Relaxed structures from a DFT study of interstitial H near the interface of Al2O3 on Ge(001)

They can include metastable forms and reference structures, such as a clean host or a free molecule. Learned potentials proposed many of the starting structures, and made any amorphous part.

A periodic cell (Al52Ge96H5O90, charge +1), relaxed in r2SCAN:
243
Lattice="11.3521 0 0 0 11.3521 0 0.9681 0.4424 29.8057" pbc="T T T"
O 8.52 8.741 0.086
Ge 5.002 10.578 0.411
Ge 2.05 1.957 0.524
Ge 4.388 4.229 0.492
Ge 7.468 1.425 0.678
Ge 10.579 4.884 0.725
Ge 1.065 6.54 0.815
Ge 7.45 7.443 0.833
Ge 9.872 9.707 0.879
Ge 3.344 0.323 1.895
Ge 5.967 2.934 1.922
Ge 0.279 3.039 1.913
Ge 3.064 5.739 1.964
Ge 5.81 8.801 1.964
Ge 8.836 5.856 2.103
Ge 0.229 8.471 2.081
Ge 8.759 0.067 2.185
Ge 1.739 10.13 3.222
Ge 4.449 7.264 3.333
Ge 10.262 1.564 3.387
Ge 7.325 4.417 3.373
Ge 4.62 1.6 3.505
Ge 1.738 4.309 3.467
Ge 7.309 10.005 3.532
Ge 10.169 7.234 3.626
Ge 0.341 0.145 4.777
Ge 8.781 2.985 4.788
Ge 5.914 5.863 4.78
Ge 3.064 8.692 4.766
Ge 5.959 0.129 4.912
Ge 3.14 2.949 4.906
Ge 0.293 5.749 4.875
Ge 8.746 8.655 4.968
Ge 1.672 7.254 6.238
Ge 10.223 10.118 6.248
Ge 1.71 1.529 6.292
Ge 7.387 1.573 6.269
Ge 4.535 4.437 6.254
Ge 10.199 4.367 6.268
Ge 7.321 7.209 6.306
Ge 4.49 10.06 6.256
Ge 8.816 0.178 7.684
Ge 0.267 2.962 7.687
Ge 5.938 2.989 7.666
Ge 3.104 5.845 7.661
Ge 8.776 5.788 7.68
Ge 5.911 8.659 7.687
Ge 11.594 8.656 7.663
Ge 3.101 11.459 7.708
Ge 4.513 1.559 9.112
Ge 10.215 1.572 9.128
Ge 1.694 4.412 9.1
Ge 7.374 4.365 9.087
Ge 4.501 7.245 9.097
Ge 10.177 7.234 9.107
Ge 1.648 10.061 9.095
Ge 7.356 10.103 9.077
Ge 5.942 5.795 10.442
Ge 5.965 0.172 10.535
Ge 8.781 2.972 10.532
Ge 11.626 5.829 10.532
Ge 3.059 8.651 10.489
Ge 8.751 8.68 10.507
Ge 11.617 11.496 10.526
Ge 3.061 2.947 10.55
Ge 4.559 4.382 11.869
Ge 10.222 4.366 11.94
Ge 7.3 7.224 11.868
Ge 4.456 10.096 11.863
Ge 10.175 10.118 11.926
Ge 1.621 1.529 12.037
Ge 7.404 1.572 12.001
Ge 1.674 7.281 11.972
Ge 8.843 5.902 13.235
Ge 5.783 8.596 13.226
Ge 3.118 5.756 13.258
Ge 5.995 3.058 13.362
Ge 11.624 8.802 13.366
Ge 3.138 11.49 13.405
Ge 8.785 11.46 13.444
Ge 11.456 2.876 13.501
Ge 7.194 9.984 14.581
Ge 1.74 4.313 14.661
Ge 7.484 4.53 14.714
Ge 4.376 7.221 14.745
Ge 10.178 7.355 14.678
Ge 4.674 1.534 14.752
Ge 1.635 10.211 14.93
Ge 9.999 1.517 15.167
Ge 11.701 5.889 15.837
Ge 6.2 6.137 15.97
Ge 8.522 8.591 16.015
Ge 3.097 2.813 16.099
Ge 5.971 11.373 16.104
Ge 2.704 8.366 16.181
Ge 8.242 2.951 16.476
Ge 0.554 0.459 16.616
O 7.45 7.25 16.682
O 1.422 7.071 16.828
H 7.09 0.619 16.927
H 4.857 10.706 16.874
H 10.971 5.189 17
O 1.754 1.952 17.108
O 6.589 3.095 17.242
O 9.097 9.521 17.349
O 3.666 3.525 17.634
O 3.526 8.968 17.557
O 5.793 5.825 17.702
O 8.868 2.503 18.125
O 11.742 10.991 18.117
O 6.474 9.154 18.188
Al 5.248 4.232 18.398
Al 6.624 7.348 18.549
Al 1.863 3.17 18.605
Al 1.009 6.739 18.609
Al 4.783 9.141 18.708
O 1.755 5.094 18.796
Al 7.127 2.371 18.931
O 5.881 1.196 19.035
Al 8.395 9.363 18.98
O 11.457 3.075 19.056
O 1.285 8.298 19.231
O 10.771 6.178 19.348
O 8.174 7.568 19.371
Al 11.732 9.763 19.417
Al 9.94 2.228 19.63
O 5.111 7.659 19.599
O 6.575 3.885 19.654
O 4.391 4.789 19.831
O 10.089 9.149 19.822
O 4.468 10.398 19.908
O 7.743 10.635 20.032
Al 11.209 4.579 20.104
Al 6.056 11.28 20.147
O 2.54 3.017 20.236
O 8.139 1.88 20.342
Al 9.815 7.426 20.332
Al 2.743 4.939 20.352
O 10.282 0.68 20.585
O 1.382 10.684 20.714
O 9.806 3.723 20.775
Al 5.651 4.396 21.126
O 3.001 6.578 21.111
Al 3.126 10.473 21.096
O 1.104 4.983 21.295
Al 4.578 7.489 21.296
Al 8.518 11.635 21.374
Al 11.64 0.422 21.678
Al 8.428 3.076 21.652
O 5.695 6.094 21.692
O 11.193 7.38 21.724
O 8.805 6.953 21.808
Al 2.749 2.379 21.88
Al 1.436 6.638 21.942
O 6.306 11.566 21.917
O 3.483 0.651 22.006
O 3.545 8.99 22.005
O 4.598 3.272 22.059
O 6.265 8.479 22.111
O 0.99 1.885 22.326
O 7.262 4.181 22.316
Al 7.107 6.948 22.28
O 8.814 1.626 22.598
O 8.504 10.303 22.692
Al 4.967 0.613 23.024
Al 10.062 7.088 23.06
Al 6.788 9.812 23.14
O 11.287 10.869 23.171
O 2.601 3.242 23.499
O 1.736 6.714 23.608
Al 4.322 3.443 23.814
Al 3.881 9.072 23.762
O 5.156 10.381 23.823
O 7.427 6.415 23.947
Al 9.776 10.226 23.988
Al 0.921 2.68 24.06
Al 7.125 4.566 24.093
O 10.405 5.765 24.225
O 10.015 8.434 24.188
O 4.858 1.81 24.308
Al 8.882 1.81 24.314
O 10.308 2.877 24.428
O 4.468 7.596 24.376
O 5.322 4.764 24.519
O 7.39 2.752 24.566
O 2.615 10.011 24.645
Al 1.066 10.896 24.576
Al 12.149 5.908 24.731
O 7.147 9.08 24.853
O 9.04 11.537 25.01
O 1.334 1.219 25.062
O 0.892 4.222 25.187
Al 9.951 4.385 25.393
Al 4.909 6.331 25.436
Al 7.665 7.426 25.386
O 11.233 10.046 25.596
O 8.171 4.702 25.672
Al 10.735 8.236 25.955
Al 5.19 1.447 26.055
O 12.028 6.957 26.152
O 6.593 11.704 26.186
Al 7.317 3.229 26.329
Al 6.439 9.946 26.292
O 9.064 7.611 26.424
Al 3.256 10.13 26.377
O 3.736 0.562 26.466
O 6.351 6.856 26.474
O 2.775 3.08 26.669
O 3.774 5.865 26.713
Al 8.406 11.652 26.747
Al 2.138 1.424 26.774
O 5.673 2.96 26.817
O 8.531 2.127 26.893
Al 0.924 3.822 26.967
O 2.764 8.492 26.975
O 4.89 9.578 26.962
O 10.463 4.04 27.051
O 1.704 10.954 27.238
Al 2.151 6.818 27.278
O 7.929 9.936 27.34
O 11.946 2.149 27.499
Al 11.274 10.554 27.45
Al 3.473 4.337 27.619
O 9.991 11.724 27.596
O 10.727 8.886 27.672
Al 10.15 2.26 27.77
O 1.785 5.072 27.879
Al 8.997 8.64 27.96
Al 6.4 6.804 28.283
Al 3.889 8.596 28.446
O 6.231 5.17 28.881
O 8.008 7.433 28.908
H 5.531 10.545 28.858
O 2.619 1.344 28.995
O 2.559 7.308 28.983
Al 2.142 11.022 29.008
O 5.262 7.778 29.078
H 10.961 5.056 29.159
O 11.777 10.781 29.319
O 9.599 2.597 29.428
O 3.954 3.762 29.377
O 3.306 9.903 29.47
O 7.307 0.749 29.662

A periodic cell (Al52Ge96H5O90, net moment 1 μB), relaxed in r2SCAN:
243
Lattice="11.3521 0 0 0 11.3521 0 0.9681 0.4424 29.8057" pbc="T T T"
O 8.504 8.747 0.078
Ge 5.008 10.585 0.41
Ge 2.044 1.956 0.514
Ge 4.384 4.231 0.479
Ge 7.461 1.429 0.679
Ge 10.578 4.892 0.724
Ge 1.061 6.548 0.812
Ge 7.444 7.448 0.843
Ge 9.861 9.71 0.877
Ge 3.345 0.331 1.885
Ge 5.968 2.946 1.909
Ge 0.283 3.046 1.903
Ge 3.069 5.753 1.943
Ge 5.817 8.817 1.97
Ge 8.842 5.866 2.103
Ge 0.231 8.482 2.066
Ge 8.76 0.077 2.176
Ge 1.743 10.138 3.204
Ge 4.452 7.273 3.32
Ge 10.268 1.571 3.37
Ge 1.75 4.323 3.448
Ge 7.328 4.424 3.359
Ge 4.626 1.616 3.49
Ge 7.322 10.022 3.53
Ge 10.182 7.249 3.618
Ge 3.072 8.706 4.748
Ge 0.352 0.155 4.753
Ge 8.793 2.995 4.769
Ge 5.926 5.877 4.761
Ge 5.975 0.155 4.898
Ge 3.157 2.973 4.889
Ge 0.312 5.767 4.859
Ge 8.766 8.675 4.957
Ge 1.723 1.543 6.249
Ge 10.212 4.382 6.235
Ge 4.554 4.457 6.241
Ge 1.693 7.27 6.226
Ge 4.508 10.079 6.223
Ge 10.247 10.135 6.237
Ge 7.409 1.591 6.261
Ge 7.339 7.227 6.274
Ge 0.287 2.976 7.638
Ge 8.8 5.814 7.643
Ge 5.934 8.681 7.646
Ge 3.13 0.141 7.66
Ge 8.835 0.186 7.678
Ge 5.972 3.023 7.654
Ge 3.131 5.869 7.654
Ge 0.272 8.677 7.655
Ge 4.541 1.581 9.069
Ge 10.242 1.604 9.093
Ge 1.71 4.41 9.052
Ge 7.403 4.422 9.069
Ge 10.2 7.242 9.078
Ge 4.543 7.284 9.074
Ge 1.702 10.098 9.053
Ge 7.369 10.1 9.059
Ge 5.987 5.862 10.448
Ge 5.975 0.186 10.497
Ge 11.679 0.188 10.471
Ge 3.105 2.981 10.501
Ge 8.813 3.018 10.491
Ge 11.65 5.82 10.486
Ge 3.12 8.706 10.462
Ge 8.771 8.672 10.489
Ge 4.578 4.438 11.823
Ge 10.227 10.138 11.815
Ge 7.406 1.617 11.908
Ge 10.253 4.383 11.93
Ge 1.727 7.285 11.86
Ge 7.341 7.254 11.939
Ge 4.497 10.134 11.89
Ge 1.698 1.561 11.986
Ge 3.168 5.845 13.222
Ge 11.669 8.765 13.213
Ge 8.897 0.221 13.279
Ge 5.972 3.062 13.29
Ge 8.835 5.825 13.312
Ge 5.852 8.693 13.315
Ge 3.128 11.498 13.431
Ge 11.546 2.892 13.451
Ge 7.341 10.191 14.529
Ge 1.783 4.4 14.591
Ge 10.239 7.392 14.596
Ge 4.603 1.641 14.746
Ge 7.5 4.346 14.766
Ge 4.47 7.228 14.786
Ge 1.511 10.184 14.825
Ge 10.216 1.411 15.03
Ge 11.746 5.96 15.802
Ge 6.392 0.534 15.934
Ge 8.615 8.697 15.897
Ge 6.332 6.123 16.012
Ge 3.348 3.267 16.087
Ge 2.709 8.416 16.139
Ge 7.983 2.415 16.41
O 7.591 7.342 16.409
Ge 0.716 0.358 16.751
O 4.331 4.47 16.874
O 1.416 7.136 16.876
H 11 5.257 16.957
O 2.362 2.511 17.34
H 5.914 11.438 17.302
O 6.553 3.132 17.41
O 9.094 9.513 17.402
O 3.476 9.162 17.503
H 10.462 9.969 17.63
O 6.151 5.961 17.817
O 11.4 10.308 17.922
O 8.758 2.185 18.106
O 6.451 9.119 18.235
Al 5.452 4.374 18.293
Al 0.98 6.674 18.609
Al 1.672 3.23 18.715
Al 4.726 9.189 18.675
O 1.772 5.076 18.788
Al 6.545 7.39 18.763
Al 7.067 2.38 19.003
Al 8.322 9.348 19.013
O 11.313 3.085 19.088
O 5.772 1.274 19.225
O 10.705 6.151 19.353
O 8.123 7.581 19.465
O 1.325 8.121 19.458
Al 11.719 9.554 19.549
Al 9.809 2.187 19.611
O 4.97 7.708 19.621
O 4.408 4.7 19.711
O 6.693 3.95 19.751
O 10.04 9.094 19.897
O 4.434 10.401 19.93
O 7.687 10.625 20.07
Al 11.075 4.576 20.171
Al 6.005 11.289 20.22
O 2.473 3.037 20.276
Al 2.777 4.911 20.328
O 8.071 1.84 20.405
Al 9.752 7.376 20.377
O 10.239 0.658 20.579
O 1.34 10.672 20.667
O 9.695 3.705 20.802
Al 5.618 4.387 21.094
Al 3.092 10.467 21.098
O 3.029 6.479 21.191
O 1.043 4.986 21.264
Al 4.532 7.491 21.334
Al 8.505 11.621 21.397
O 5.682 6.094 21.63
Al 11.595 0.417 21.671
Al 8.325 3.066 21.676
O 11.137 7.354 21.739
Al 2.705 2.385 21.898
Al 1.401 6.623 21.907
O 8.761 6.903 21.859
O 3.427 0.639 22.029
O 3.477 8.979 22.018
O 6.246 11.493 22.003
O 4.526 3.316 22.052
O 6.214 8.461 22.137
O 0.945 1.873 22.332
Al 7.061 6.924 22.312
O 7.197 4.169 22.392
O 8.772 1.617 22.627
O 8.475 10.288 22.706
Al 4.889 0.573 23.077
Al 10.032 7.071 23.088
Al 6.734 9.824 23.141
O 11.254 10.851 23.162
O 2.556 3.226 23.518
O 1.656 6.729 23.587
Al 4.279 3.451 23.813
Al 3.813 9.044 23.778
O 5.083 10.346 23.875
O 7.358 6.408 23.985
Al 9.74 10.218 24.005
Al 0.876 2.673 24.073
Al 7.079 4.553 24.143
O 9.978 8.424 24.202
O 4.823 1.818 24.309
Al 8.844 1.805 24.337
O 10.36 5.754 24.256
O 4.413 7.56 24.356
O 10.272 2.87 24.454
O 5.276 4.754 24.545
O 7.354 2.738 24.619
Al 1.023 10.892 24.578
Al 12.114 5.904 24.732
O 2.561 9.998 24.651
O 7.114 9.09 24.858
O 9.007 11.533 25.029
O 1.295 1.211 25.066
O 0.865 4.22 25.19
Al 9.91 4.381 25.417
Al 4.882 6.329 25.444
Al 7.63 7.441 25.399
O 11.19 10.045 25.596
O 8.132 4.697 25.711
Al 10.705 8.229 25.964
Al 5.161 1.455 26.061
O 12.001 6.952 26.156
O 6.562 11.71 26.198
Al 6.407 9.952 26.297
Al 7.286 3.225 26.377
O 9.031 7.615 26.436
Al 3.225 10.128 26.377
O 3.708 0.559 26.451
O 6.315 6.871 26.482
O 2.752 3.076 26.661
O 3.749 5.862 26.717
Al 2.114 1.421 26.778
O 5.632 2.961 26.842
Al 8.376 11.652 26.771
O 8.499 2.124 26.938
Al 0.902 3.82 26.97
O 2.743 8.483 26.958
O 4.86 9.577 26.961
O 10.441 4.037 27.064
O 1.681 10.949 27.232
Al 2.129 6.811 27.278
O 7.899 9.936 27.348
O 11.925 2.147 27.498
Al 11.252 10.552 27.456
Al 3.459 4.328 27.616
O 9.97 11.721 27.603
O 10.706 8.884 27.673
Al 10.133 2.257 27.785
O 1.767 5.065 27.878
Al 8.974 8.646 27.975
Al 6.384 6.809 28.29
Al 3.868 8.592 28.436
O 6.224 5.167 28.861
O 7.988 7.437 28.916
H 5.526 10.543 28.865
O 2.606 1.346 28.978
O 2.537 7.313 28.972
Al 2.125 11.026 29.005
O 5.237 7.776 29.078
H 10.958 5.075 29.157
O 11.761 10.785 29.31
O 9.604 2.603 29.441
O 3.946 3.762 29.363
O 3.29 9.904 29.451
O 7.309 0.755 29.642

A periodic cell (Al52Ge96H5O90, charge -1), relaxed in r2SCAN:
243
Lattice="11.3521 0 0 0 11.3521 0 0.9681 0.4424 29.8057" pbc="T T T"
O 8.502 8.744 0.071
Ge 5 10.582 0.417
Ge 2.035 1.952 0.518
Ge 4.377 4.23 0.485
Ge 7.456 1.426 0.684
Ge 10.568 4.888 0.73
Ge 1.052 6.544 0.813
Ge 7.438 7.447 0.838
Ge 9.856 9.708 0.876
Ge 3.333 0.326 1.891
Ge 5.956 2.941 1.914
Ge 0.27 3.039 1.909
Ge 3.055 5.747 1.952
Ge 5.808 8.81 1.973
Ge 8.827 5.862 2.107
Ge 0.218 8.476 2.072
Ge 8.75 0.07 2.182
Ge 1.727 10.131 3.214
Ge 4.439 7.268 3.329
Ge 10.253 1.564 3.381
Ge 7.312 4.42 3.367
Ge 4.612 1.611 3.497
Ge 1.734 4.315 3.457
Ge 7.309 10.015 3.538
Ge 10.165 7.243 3.625
Ge 0.334 0.146 4.765
Ge 8.772 2.987 4.779
Ge 5.907 5.868 4.774
Ge 3.055 8.697 4.759
Ge 5.957 0.147 4.906
Ge 3.138 2.963 4.9
Ge 0.293 5.759 4.869
Ge 8.747 8.665 4.969
Ge 10.188 4.375 6.247
Ge 1.671 7.261 6.24
Ge 4.487 10.074 6.235
Ge 1.702 1.534 6.263
Ge 7.386 1.583 6.275
Ge 4.532 4.449 6.255
Ge 7.316 7.219 6.291
Ge 10.226 10.125 6.251
Ge 0.259 2.964 7.65
Ge 3.107 0.131 7.677
Ge 8.811 0.177 7.691
Ge 5.945 3.012 7.672
Ge 8.775 5.803 7.658
Ge 3.105 5.856 7.669
Ge 5.908 8.676 7.662
Ge 11.599 8.665 7.671
Ge 4.513 1.57 9.094
Ge 10.216 1.592 9.112
Ge 1.678 4.396 9.068
Ge 7.379 4.409 9.088
Ge 10.174 7.229 9.1
Ge 4.511 7.277 9.088
Ge 1.674 10.089 9.073
Ge 7.347 10.093 9.077
Ge 5.96 0.182 10.519
Ge 11.645 0.172 10.492
Ge 3.06 2.961 10.519
Ge 8.786 3.003 10.512
Ge 11.62 5.802 10.508
Ge 5.955 5.855 10.453
Ge 3.083 8.692 10.482
Ge 8.744 8.661 10.508
Ge 4.536 4.43 11.819
Ge 10.186 10.131 11.847
Ge 7.386 1.607 11.947
Ge 1.679 7.278 11.889
Ge 4.475 10.121 11.898
Ge 1.649 1.548 12.021
Ge 10.226 4.362 11.961
Ge 7.313 7.239 11.952
Ge 3.131 5.832 13.222
Ge 8.879 0.21 13.326
Ge 5.94 3.082 13.284
Ge 8.786 5.8 13.322
Ge 5.824 8.677 13.322
Ge 11.619 8.755 13.252
Ge 3.107 11.481 13.43
Ge 11.492 2.86 13.501
Ge 1.749 4.389 14.595
Ge 10.166 7.369 14.628
Ge 7.292 10.183 14.552
Ge 4.582 1.642 14.721
Ge 7.481 4.313 14.8
Ge 4.45 7.195 14.792
Ge 1.53 10.141 14.848
Ge 10.163 1.391 15.139
Ge 11.719 5.955 15.807
Ge 6.384 0.586 15.926
Ge 8.541 8.685 15.943
Ge 6.264 6.055 16.017
Ge 3.346 3.268 16.069
Ge 2.728 8.399 16.125
Ge 8.079 2.382 16.351
O 7.434 7.408 16.57
Ge 0.734 0.361 16.656
O 4.36 4.468 16.834
O 1.41 7.13 16.865
H 11 5.243 16.974
H 5.876 11.488 17.283
O 2.419 2.515 17.363
O 6.565 3.109 17.413
O 9.101 9.531 17.399
O 3.507 9.149 17.485
H 10.494 10.008 17.621
O 6.143 5.903 17.825
O 11.419 10.346 17.915
O 8.781 2.182 18.102
O 6.484 9.23 18.247
Al 5.467 4.324 18.283
Al 6.642 7.434 18.55
Al 0.996 6.677 18.596
Al 1.685 3.226 18.712
Al 4.757 9.2 18.659
O 1.786 5.075 18.779
Al 7.091 2.357 18.975
Al 8.351 9.383 19.02
O 11.329 3.088 19.085
O 5.792 1.256 19.236
O 10.723 6.157 19.344
O 8.156 7.606 19.411
O 1.337 8.129 19.444
O 5.049 7.7 19.545
Al 11.741 9.57 19.523
Al 9.824 2.187 19.598
O 4.421 4.662 19.7
O 6.725 3.91 19.786
O 10.067 9.113 19.896
O 4.446 10.391 19.931
O 7.722 10.63 20.1
Al 11.086 4.581 20.161
Al 6.03 11.264 20.216
O 2.475 3.035 20.281
Al 2.791 4.908 20.311
Al 9.762 7.389 20.349
O 8.097 1.823 20.385
O 10.265 0.667 20.584
O 1.359 10.675 20.663
O 9.699 3.716 20.786
Al 5.624 4.383 21.085
O 3.043 6.493 21.138
Al 3.107 10.464 21.091
Al 4.566 7.49 21.246
O 1.058 4.992 21.255
Al 8.539 11.637 21.395
Al 8.301 3.086 21.623
O 5.676 6.09 21.626
Al 11.62 0.417 21.666
O 11.149 7.358 21.73
O 8.767 6.914 21.833
Al 2.719 2.388 21.9
Al 1.42 6.634 21.881
O 3.429 0.636 22.033
O 3.495 8.969 22
O 6.242 11.474 22.007
O 4.532 3.316 22.055
O 6.228 8.464 22.122
O 0.959 1.873 22.34
Al 7.064 6.921 22.288
O 7.203 4.18 22.397
O 8.763 1.647 22.61
O 8.49 10.304 22.709
Al 4.891 0.564 23.077
Al 10.034 7.075 23.067
Al 6.742 9.832 23.121
O 11.268 10.854 23.159
O 2.567 3.226 23.527
O 1.685 6.717 23.565
Al 4.292 3.451 23.813
Al 3.824 9.031 23.761
O 5.086 10.339 23.88
O 7.369 6.413 23.97
Al 9.751 10.224 24.001
Al 0.885 2.671 24.072
Al 7.09 4.559 24.14
O 10.37 5.759 24.24
O 9.988 8.426 24.191
O 4.83 1.814 24.308
Al 8.848 1.816 24.316
O 4.417 7.568 24.389
O 10.283 2.869 24.454
O 7.36 2.741 24.622
O 5.285 4.754 24.551
O 2.568 9.991 24.642
Al 1.034 10.891 24.574
Al 12.127 5.908 24.709
O 7.123 9.092 24.849
O 9.019 11.547 25.022
O 1.302 1.21 25.07
O 0.866 4.226 25.187
Al 9.923 4.384 25.407
Al 7.633 7.443 25.386
Al 4.888 6.324 25.452
O 11.195 10.046 25.59
O 8.144 4.7 25.706
Al 10.708 8.228 25.951
Al 5.167 1.454 26.058
O 12.012 6.956 26.137
O 6.567 11.709 26.191
Al 6.411 9.951 26.285
Al 7.293 3.227 26.373
O 9.036 7.614 26.425
Al 3.235 10.124 26.366
O 3.713 0.559 26.45
O 6.327 6.866 26.48
O 2.751 3.078 26.667
O 3.754 5.861 26.728
Al 2.117 1.42 26.781
O 5.639 2.959 26.841
Al 8.381 11.656 26.761
O 8.495 2.125 26.953
Al 0.901 3.821 26.966
O 2.746 8.485 26.96
O 4.866 9.578 26.962
O 10.442 4.037 27.06
O 1.684 10.946 27.23
Al 2.13 6.813 27.274
O 7.905 9.937 27.337
O 11.925 2.148 27.5
Al 11.255 10.549 27.45
Al 3.453 4.33 27.623
O 9.975 11.72 27.597
O 10.709 8.88 27.665
Al 10.132 2.257 27.787
O 1.762 5.07 27.874
Al 8.976 8.644 27.966
Al 6.384 6.805 28.287
Al 3.868 8.592 28.436
O 6.22 5.167 28.868
O 7.988 7.436 28.908
H 5.524 10.542 28.869
O 2.604 1.342 28.977
O 2.531 7.313 28.972
Al 2.125 11.02 29.003
O 5.236 7.772 29.073
H 10.952 5.071 29.161
O 11.761 10.778 29.308
O 9.607 2.594 29.447
O 3.938 3.761 29.366
O 3.29 9.901 29.454
O 7.303 0.752 29.649
